Calculated properties

Hf4N (Pm-3m), ε_[001] = -2.25%, uniaxial by HSE03 (remark: without LO-TO splitting) => highest zone-center phonon 529 cm⁻¹